Calculated properties

WV2IrO8 in Imm2, neutral vanadium vacancy (site 1 of 2), 36 atoms per supercell, pure elements as reference by r2SCAN -> defect formation enthalpy ΔHf 6.57 eV